Simulation summary

When thallium gallium diselenide [I4̄m2] is calculated with HSEsol, the magnetic moment per atom is 0.00 μ_B/atom.

When Fe₂Co₃NiO₈ [C2/m] is calculated with DFT-r2SCAN, the magnetic moment per atom is 0.36 μ_B/atom.

When sodium yttrium oxide [C2/c] is calculated with DFT-r2SCAN, the magnetic moment per atom is 0.00 μ_B/atom.

When Pt₅ZrHf₂Sc₂ [Cmcm] is calculated with DFT-r2SCAN, the magnetic moment per atom is 0.00 μ_B/atom.

We ran DFT-r2SCAN on AgTeO₃ [P2₁/m] and found that its magnetic moment per atom is 0.00 μ_B/atom.

When ThCaF₆ [P6̄] is calculated with PBE0, the magnetic moment per atom is 0.00 μ_B/atom.

When TcWLi₂O₆ [Pc] is calculated with r2SCAN+U, the magnetic moment per atom is 0.00 μ_B/atom.

We ran DFT-r2SCAN on Tl₃Ca [Pm3̄m] and found that its magnetic moment per atom is 0.00 μ_B/atom.

When manganese selenate [Cmcm] is calculated with r2SCAN+U, the magnetic moment per atom is 0.00 μ_B/atom.

We ran r2SCAN+U on NiVO(AsO4) [C2/c] (remark: the magnetic order is undecided) and found that its magnetic moment per atom is 0.50 μ_B/atom.

We ran DFT-r2SCAN on FeB-type HfSi [Pnma] and found that its magnetic moment per atom is 0.00 μ_B/atom.

When LiNi2FeO4 [Pmm2] is calculated with r2SCAN+U, the magnetic moment per atom is 0.00 μ_B/atom.

We ran DFT-r2SCAN on TaNF [P6₃/mmc] and found that its magnetic moment per atom is 0.00 μ_B/atom.

We ran DFT-PBE on AlMgLu [Imma] and found that its magnetic moment per atom is 0.00 μ_B/atom.

We ran r2SCAN+U on monoclinic sodium hexafluoroferrate(III) (remark: the magnetic order is undecided) and found that its magnetic moment per atom is 0.00 μ_B/atom.

We ran DFT-r2SCAN on FeTiBC [Cmcm] and found that its magnetic moment per atom is 0.00 μ_B/atom.

When HeAl₂F₆ [Fd3̄m] is calculated with DFT-r2SCAN, the magnetic moment per atom is 0.00 μ_B/atom.

When Sr₄NI₅ [C2/m] is calculated with DFT-r2SCAN, the magnetic moment per atom is 0.00 μ_B/atom.

When La3AgSnS7 [P63] is calculated with DFT-HSE06, the magnetic moment per atom is 0.00 μ_B/atom.

When HgPbCs₂Cl₆ [C2/m] is calculated with r2SCAN+rVV10, the magnetic moment per atom is 0.00 μ_B/atom.

We ran DFT-r2SCAN on BeNi₂Ti [Fm3̄m] and found that its magnetic moment per atom is 0.00 μ_B/atom.

When In₃Cs₂Br₉ [P321] is calculated with r2SCAN+rVV10, the magnetic moment per atom is 0.00 μ_B/atom.

When Ag₂KSbS₄ [I4̄2m] is calculated with r2SCAN+rVV10, the magnetic moment per atom is 0.00 μ_B/atom.

We ran DFT-r2SCAN on TaTiThBiO₈ [I4̄] and found that its magnetic moment per atom is 0.00 μ_B/atom.